First-principles data

According to rev-vdW-DF2, the band of the C-O stretch of CO bonded to Ru (mixed with the C-O stretch of CO bonded to Al; the higher in wavenumber of 2 such; one mode per cell) at the reacting site after the step Ru(dmbd)(CO)3 → Ru(dmbd)(CO)2* + CO* (dmbd = 2,3-dimethylbutadiene) on clean Al(111) (cell area 1.1 nm²) (remark: such values missed their lab check in r2SCAN+rVV10; the product may have lower forms) has a harmonic wavenumber of 1951 cm⁻¹. At the r²SCAN+rVV10 level, the band of the symmetric C-H stretch of CH3 bonded to Ru (one mode per cell) at the reacting site after the step InMe3 → InMe2* + Me* on Ru(0001) with 0.25 ML of O in hcp hollows, (2×2) (cell area 1.0 nm²) (remark: such values missed their lab check in r2SCAN+rVV10; the product may have lower forms) shows a harmonic wavenumber of 2935 cm⁻¹, a ν_anh (Morse estimate) of 2802 cm⁻¹ and a harmonic frequency with H replaced by D of 2100 cm⁻¹. According to rev-vdW-DF2, the band of the C-C stretch of CH3 bonded to C (mixed with the N-C stretch of CH2 bonded to C and N; the 3rd highest in wavenumber of 3 such; 2 modes per cell) at the reacting site after the step Hf(NEtMe)4 → Hf(NEtMe)3* + NEtMe* on clean p(2×2)-reconstructed Si(100) surface with asymmetric dimers (cell area 1.2 nm²) (remark: the product may have lower forms) has an intensity-weighted band centre (harmonic) of 877 cm⁻¹. According to PBEsol, the band of the umbrella of GeH3 bonded to Ge (2 modes per cell) at the reacting site after the step Ge2H6(g) → GeH3* + GeH3* (at the two atoms of one dimer (bare Ge and bare Ge)) on otherwise H-passivated Ge(001)-(2×1) surface (cell area 2.6 nm²) (remark: the product may have lower forms) has an intensity-weighted band centre (harmonic) of 725 cm⁻¹. At the HSE06-D3(BJ) level, the band of the Si-O stretch of OH bonded to Hf and Si (one mode per cell) at the reacting site after the step O-HfCl3* + H2Se → O-HfCl2(SeH)* + HCl (earlier: HfCl4 binds at O-H and loses Cl as HCl) on α-cristobalite SiO₂(101) slab bearing 4.9 single silanols (≡Si-OH) per square nanometer of surface (cell area 1.6 nm²) (remark: such values missed their lab check in r2SCAN+rVV10; the product may have lower forms) shows a harmonic wavenumber of 830 cm⁻¹. According to rev-vdW-DF2, the band of the O-H stretch of hydrogen-bonded OH bonded to two Al and Zn (the lower in wavenumber of 2 such; one mode per cell) at the reacting site after the step O-SiMe3* + ZnEt2 → O-ZnEt* + SiMe3Et (earlier: SiMe3(NMe2) binds at O-H and loses NMe2 as HNMe2) on hydroxylated α-Al₂O₃(0001) surface with 15.3 bridging OH groups per nm² (cell area 1.4 nm²) (remark: such values missed their lab check in r2SCAN+rVV10; the product may have lower forms) has a harmonic wavenumber of 3366 cm⁻¹. According to r²SCAN+rVV10, the band of the rock of CH2 bonded to C and Ir (mixed with the skeletal bend at C bonded to three C and Pt; one mode per cell) at the reacting site after the step Pt(MeCp)Me3 → C9H15Pt* + H* (Pt(MeCp)Me3 dissociates at a C-H bond of the ring's methyl) on Ir(111), with a quarter layer of O in fcc hollows (2×2) (1.0 nm² cell) (remark: such values missed their lab check in r2SCAN+rVV10; the product may have lower forms; less sure, as it couples to atoms that were held) has a harmonic wavenumber of 349 cm⁻¹ and a harmonic frequency with H replaced by D of 297 cm⁻¹. According to RPBE at r²SCAN's lattice, the carbon-scandium pair (CO–ScHf) in HZO [Pc] (polar orthorhombic phase, Hf and Zr in alternate (001) planes, charge +1, at a 3-fold site of O, C1 symmetry, local vibrational mode: the only one, mainly a stretch of O-C) (remark: its lab check passed, but had no case like this; the structure may be metastable in r2SCAN; the ground state's spin is unsure) has a harmonic mode frequency ω (96-site supercell, Brillouin zone sampled at one point) of 970 cm⁻¹. According to PBEsol, the band of the symmetric C-H stretch of CH3 bonded to N (one mode per cell) at the reacting site after the step SiMe3(NMe2) → SiMe3* + NMe2* on bare β-Si3N4(0001) (1.5 nm² cell) (remark: such values missed their lab check in r2SCAN+rVV10; the product may have lower forms) has a harmonic wavenumber of 2893 cm⁻¹. According to RPBE, the molybdenum-hydrogen pair (Mo_W–Hᵢ) in tungstenite (tungsten disulphide) [P6₃/mmc] (2H polytype, at the measured lattice, charge 0, Cs symmetry, local vibrational mode: the highest of 4, mainly a stretch of S-H) (remark: rough, as the stretch pulls hard on its neighbours) has a harmonic wavenumber of 1900 cm⁻¹. According to PBEsol at r²SCAN's lattice, the silicon-vacancy pair (SiIn–VIn) in CuAu-I ordered InGaAs₂ [P4̄m2] (In and Ga in alternate (001) planes (the real alloy is mostly random), charge -2, Cs symmetry, local vibrational mode: the 2nd highest of 3) has a harmonic mode frequency ω (64-site supercell, Brillouin zone sampled at one point) of 336 cm⁻¹. At the r²SCAN+rVV10 level, the band of the bend of OH bonded to Hf and two La (the highest in wavenumber of 4 such; one mode per cell) at the reacting site after the step O-HfCl3* + H2O → O-HfCl2(OH)* + HCl (earlier: HfCl4 binds at O-H and loses Cl as HCl) on hydroxylated hexagonal La2O3(0001), with 10.0 OH per nm² (1.2 nm² cell) (remark: such values missed their lab check in r2SCAN+rVV10; one of several forms of this termination; the product may have lower forms) shows a harmonic wavenumber of 824 cm⁻¹ and a harmonic frequency with H replaced by D of 600 cm⁻¹. According to PBEsol, the band of the In-N stretch of N bonded to two C and In (mixed with the skeletal bend at N bonded to two C and In; one mode per cell) at the reacting site after the step SiMe3(NMe2) → SiMe3* + NMe2* on clean InAs(110) (cell area 1.6 nm²) (remark: the product may have lower forms) has a harmonic wavenumber of 478 cm⁻¹. At the PBEsol at r²SCAN's lattice level, the boron-vacancy pair (BMg–VO) in rock-salt magnesia (charge +1, Cs symmetry, local vibrational mode: the 2nd highest of 2) (remark: its lab check passed, but had no case like this) shows a harmonic wavenumber of 926 cm⁻¹. At the RPBE at r²SCAN's lattice level, the magnesium-hydrogen pair (Mg_C–Hᵢ) in cubic diamond (carbon) (charge 0, Cs symmetry, local vibrational mode: the 2nd highest of 2, a bend or wag of H across its bond to C) (remark: may depend on the cell's size and k-points) shows a harmonic wavenumber of 1613 cm⁻¹. According to r²SCAN+rVV10, the band of the bend of OH bonded to two Hf (the 2nd highest in wavenumber of 4 such; one mode per cell) at the reacting site after the step O-H* + O-Hf(OH)3* → (O)2Hf(OH)2* + H2O (earlier: HfCl4 binds at O-H and loses Cl as HCl, then H2O replaces the grafted group's Cl with OH, releasing HCl (three times)) on hydroxylated (1̄11)-oriented monoclinic HfO₂ surface with 2.3 × 10¹⁴ terminal and 2.3 × 10¹⁴ bridging OH per cm² (cell area 1.3 nm²) (remark: such values missed their lab check in r2SCAN+rVV10; the product may have lower forms) has a harmonic wavenumber of 928 cm⁻¹ and a harmonic frequency with H replaced by D of 672 cm⁻¹. At the r²SCAN level, interstitial H next to interstitial O in cubic Y2O3 [Ia-3] (charge +1, C1 symmetry, local vibrational mode: the highest of 4, mainly a stretch of O-H) (remark: the structure may be metastable in r2SCAN; rough, as the stretch pulls hard on its neighbours) shows a harmonic wavenumber of 3319 cm⁻¹, a harmonic frequency with the defect's H replaced by D of 2417 cm⁻¹ and a harmonic wavenumber after ¹⁶O → ¹⁸O isotopic substitution of one oxygen atom 0.99 Å from the defect's hydrogen of 3308 cm⁻¹. At the PBEsol level, the band of the umbrella of CH3 bonded to Al (one mode per cell) at the reacting site after the step O-H* + O-AlMe2* → (O)2AlMe* + CH4 (earlier: AlMe3 monomer binds at O-H and loses Me as CH4) on a-InGaZnO₄ (6.9 OH/nm²) (cell area 1.2 nm²) (remark: such values missed their lab check in r2SCAN+rVV10; one small patch, and a learned potential made the glass; another conformer than in r2SCAN+rVV10; the product may have lower forms) shows a harmonic wavenumber of 1159 cm⁻¹. According to HSE06 at r²SCAN's lattice, the carbon-selenium pair (CP–SeP) in ZB indium(III) phosphide (charge 0, Cs symmetry, local vibrational mode: the 3rd highest of 3, mainly a stretch of In-C) has a harmonic mode frequency ω (64-site supercell, Brillouin zone sampled at one point) of 519 cm⁻¹. At the RPBE at r²SCAN's lattice level, P on Te's site in ZnTe [F-43m] (charge -1, Td symmetry, local vibrational mode: the highest of 2, 3-fold degenerate) shows a harmonic mode frequency ω (64-site supercell, Brillouin zone sampled at one point) of 342 cm⁻¹. At the HSE06 at r²SCAN's lattice level, Mo on In's site next to Si on In's site in bixbyite In2O3 [Ia-3] (charge +2, C1 symmetry, local vibrational mode: the 3rd highest of 4 found about its light atoms) (remark: its lab check passed, but had no case like this) shows a harmonic wavenumber of 746 cm⁻¹. At the PBEsol at r²SCAN's lattice level, the beryllium-vacancy pair (BeAl–VAs) in zinc-blende aluminum arsenide (charge +2, C3v symmetry, local vibrational mode: the highest of 2 found about its light atoms, 2-fold degenerate) shows a harmonic mode frequency ω (64-site supercell, Brillouin zone sampled at one point) of 574 cm⁻¹. According to RPBE at r²SCAN's lattice, the magnesium-fluorine pair (Mg_Si–Fᵢ) in 4H-silicon carbide (4H polytype, charge 0, Cs symmetry, local vibrational mode: the 3rd highest of 6, in a phonon gap) (remark: its lab check passed, but had no case like this) has a harmonic wavenumber of 693 cm⁻¹. At the rev-vdW-DF2 level, the band of the antisymmetric C-H stretch of CH3 bonded to Si (4 modes per cell) at the reacting site after the step SiMe3Cl → SiMe3* + Cl* on clean TiN(100) (cell area 1.2 nm²) (remark: such values missed their lab check in r2SCAN+rVV10; the product may have lower forms) shows an intensity-weighted band centre (harmonic) of 2990 cm⁻¹.